DFT results

Q: What does HSE06-D3//r²SCAN+rVV10 give for atomic O adsorbed on fluorinated bixbyite In2O3(111), with 3.4 bridging F per nm² (coverage 0.56 per nm²) (remark: not checked against measurements; a bond of the surface opens)?
A: The E$_{ads}$ (negative for stable adsorption) is -1.91 eV and the adsorption energy using one-half the total energy of free O$_{2}$ as the zero is 0.80 eV.